DFT results

With r²SCAN, from the Fermi surface, we obtain for Pt2CuIn (P4/mmm, No. 123) a ⟨ħω_p⟩ of 5.20 eV. Calculations on TaGe (P213) with r²SCAN, from the Fermi surface yield a ⟨ħω_p⟩ of 4.37 eV. Calculations on CaSc2Ti2Rh5 (P4/mmm, No. 123) with r²SCAN, from the Fermi surface yield a ⟨ħω_p⟩ of 3.63 eV. With r²SCAN, from the Fermi surface, we obtain for MnAl6 (Cmcm) a ⟨ħω_p⟩ of 3.07 eV. Calculations on Ni2GeSi (P21/m, No. 11) with r²SCAN, from the Fermi surface yield a ⟨ħω_p⟩ of 5.28 eV. With r²SCAN, from the Fermi surface, we obtain for HfCuGe (I4/mmm, No. 139) a ⟨ħω_p⟩ of 4.39 eV. Calculations on Fe2Co5 (C2/m, No. 12) with r²SCAN, from the Fermi surface yield a ⟨ħω_p⟩ of 7.10 eV. With r²SCAN, from the Fermi surface, we obtain for LaFe3Al2 (Cmmm, No. 65) a ⟨ħω_p⟩ of 4.06 eV. With r²SCAN, from the Fermi surface, we obtain for Co6Al19 (C2/m, No. 12) a ⟨ħω_p⟩ of 2.54 eV. With r²SCAN, from the Fermi surface, we obtain for Zr2InC MAX phase a ⟨ħω_p⟩ of 3.83 eV. Calculations on Fe2Co3Ga (P-3m1, No. 164) with r²SCAN, from the Fermi surface yield a ⟨ħω_p⟩ of 5.32 eV. With r²SCAN, from the Fermi surface, we obtain for Gd2LuNi9 (R3m, No. 160) a ⟨ħω_p⟩ of 2.41 eV. With r²SCAN, from the Fermi surface, we obtain for Lu2Ir3Si (R-3m) a ⟨ħω_p⟩ of 4.29 eV. With r²SCAN, from the Fermi surface, we obtain for Co2NbGa (Fm-3m) a ⟨ħω_p⟩ of 3.07 eV. Calculations on Zr3Ru3Ge2B (P-62m) with r²SCAN, from the Fermi surface yield a ⟨ħω_p⟩ of 3.53 eV. Calculations on PdAl3 (P21/m, No. 11) with r²SCAN, from the Fermi surface yield a ⟨ħω_p⟩ of 5.37 eV. Calculations on MnRh5Zn6 (Immm, No. 71) with r²SCAN, from the Fermi surface yield a ⟨ħω_p⟩ of 4.23 eV. With r²SCAN, from the Fermi surface, we obtain for SrNi2Ge (P63/mmc, No. 194) a ⟨ħω_p⟩ of 5.23 eV. With r²SCAN, from the Fermi surface, we obtain for Lu2FeAl3 (R-3m) a ⟨ħω_p⟩ of 4.34 eV. Calculations on B2 LuIr (Pm-3m, No. 221) with r²SCAN, from the Fermi surface yield a ⟨ħω_p⟩ of 3.91 eV. With r²SCAN, from the Fermi surface, we obtain for TaRhSi (Pnma, No. 62) a ⟨ħω_p⟩ of 1.73 eV. With r²SCAN, from the Fermi surface, we obtain for Rh2MnGa (Fm-3m, No. 225) a ⟨ħω_p⟩ of 3.60 eV. Calculations on La3Co2Al3 (C2/m, No. 12) with r²SCAN, from the Fermi surface yield a ⟨ħω_p⟩ of 2.38 eV. Calculations on Sm2BiO2 (I4/mmm, No. 139) with r²SCAN+rVV10, from the Fermi surface yield a ⟨ħω_p⟩ of 4.59 eV.